Computed values

At the DFT (PBEsol) level, β-Sn (space group I41/amd) (+1% biaxial strain in the (001) plane) (remark: without LO-TO splitting) shows a maximum zone-center phonon frequency (no LO-TO splitting) of 125 1/cm. When Sn (β-Sn, I41/amd) is measured, the highest zone-centre phonon is 126.6 cm⁻¹ (Γ5 mode, zero-pressure value of fit to pressure data, Raman spectroscopy).
At the DFT-LDA level, marcasite-type FeSe2 (space group Pnnm) (+3% uniaxial strain along [001], other dimensions held) (remark: doubtful; without LO-TO splitting) shows a maximum zone-center phonon frequency (no LO-TO splitting) of 318 1/cm.
According to SevenNet-l3i5 (machine-learned potential), Ta3NbC4 (space group Pm-3m) (+2.4% biaxial strain in the (001) plane) (remark: without LO-TO splitting) has a maximum zone-center phonon frequency (no LO-TO splitting) of 546 1/cm.
According to DFT (PBEsol), Ca₂NCl (space group R3̄m) (-2% uniaxial strain along [0001]) (remark: without LO-TO splitting) has a maximum zone-center phonon frequency (no LO-TO splitting) of 429 1/cm.